First-principles data

Q: What does PBE give for the (001) surface of Ti3Sn (space group Cmcm) (4.7 Å film)?
A: The vacuum work function is 4.22 eV.